* ordered AlP0.8Sb0.2 (I-4m2, #119): HISS calculated Eg (direct) 1.809 eV
* TiZr2S2Se4 (C2/m, #12), (010) biaxial strain, ε = +0.75%: HSE06+D3(BJ) calculated Eg (direct) 0.944 eV
* CuAu-ordered GaAlN2 (P-4m2): r2SCAN (remark: without LO-TO splitting) highest phonon wavenumber at q = 0 (without LO–TO splitting) 709 cm^-1
* TaNb2AsP2 (Imm2, #44): PBEsol Voigt–Reuss–Hill shear modulus 110.6 GPa, Young's modulus (Voigt–Reuss–Hill average) 279.9 GPa, Poisson's ratio from the Hill-averaged bulk and shear moduli 0.265, aggregate compressional wave velocity VP 6.312 km/s, polycrystalline transverse sound velocity 3.568 km/s, θD^el 468.4 K
* Ta2CoNi3 (R-3m): PBEsol electronic density of states near the Fermi level (within about 0.2 eV) 1.229 states/eV per atom
* RbLi2OCl (P4/mmm, #123): RS-DDH photon energy at which the absorption coefficient reaches 10 μm⁻¹ 6.332 eV, R(589 nm) 5.240 %, index of refraction at 589 nm 1.594, k at 589 nm 0.000, index of refraction at 193 nm 1.923, k at 193 nm 0.179
* ordered HgSe0.8Te0.2 (R3m, #160): r2SCAN+rVV10 ΔEf -0.2 eV/atom
* Y2PtAu (P4/mmm): PET-OMat-S (machine-learned potential) c44 33.80 GPa, Poisson's ratio from the Hill-averaged bulk and shear moduli 0.360, aggregate compressional wave velocity VP 3.518 km/s, polycrystalline transverse sound velocity 1.646 km/s, θD^el 195.8 K
* ordered InP0.5Sb0.5 (C2/m, #12): HSE12s calculated electronic band gap 0.0 eV
* Zn3InGaS6 (R3m, #160): optB88-vdW (remark: doubtful: the cells may differ in a second way, such as a distortion that only some of them made, so their differences needn't come from the stated change) calculated electronic band gap 0.0 eV; vs observed: Zn3InGaS6 (phase not stated): band gap 3.26 eV
* ZrTaAg (P4/nmm): PBEsol volume per atom 19 Å3/atom
* YTi2N3 (I4/mmm), at 6 GPa: r2SCAN lattice constant a 3.164 angstrom, c 13.18 angstrom, volumetric mass density 5.707 g/cm3, nearest-neighbor distance averaged over all atoms 2.075 angstrom, minimum first-shell coordination distance d_min of Y 2.237 angstrom, maximum first-shell bond length around yttrium 2.324 angstrom